TiSi2 on Si(111), with segregated Cl by r²SCAN with HSE06 band edges (remark: this method failed its lab check) → electron barrier 0.37 eV, hole barrier 0.75 eV
I-43d Cu15Si4(110) on F-43m HoAuSn(110) by r²SCAN+rVV10 with HSE06 band edges (remark: this method failed a lab check: a barrier's change between two metals on one substrate; 4f levels left out) → electron barrier 0.17 eV, hole barrier -0.13 eV
IrO2 on Si(001) by r²SCAN with HSE06 band edges (remark: this method failed its lab check) → electron barrier 0.58 eV, hole barrier 0.53 eV
Pm-3m Cu3Au(110) on Pnma GdAlO3(001) by r²SCAN+rVV10 with HSE06 band edges (remark: this method failed a lab check: a barrier's change between two metals on one substrate; 4f levels left out) → electron barrier 3.81 eV, hole barrier 3.03 eV
ML WS2/a-GeO2 interface by r²SCAN with hybrid band edges (remark: a learned potential made the glass; this method failed its lab check) → electron barrier 0.341 eV, hole barrier 4.214 eV
NbN(100) [Fm-3m] contact to AlAs(110) [F-43m] by r²SCAN+rVV10 with HSE06 band edges (remark: this method failed a lab check: a barrier's change between two metals on one substrate) → electron barrier 0.87 eV, hole barrier 1.11 eV
Ni2P on GaSb(100) by r²SCAN with HSE06 band edges (remark: this method failed its lab check) → electron barrier 0.46 eV, hole barrier 0.08 eV
HfCo2 on ZnO(0001) by r²SCAN with HSE06 band edges (remark: this method failed its lab check) → electron barrier -1.03 eV, hole barrier 3.53 eV